Calculated properties

MACE-MPA-0 (machine-learned potential) run on In2SiGeO7 (space group Cm), uniaxial ε_[001] = +1.6%, ε⊥ = 0 finished: energy relative to the unstrained cell = 1.980 meV/atom, uniaxial stress, positive in tension = 3.049 GPa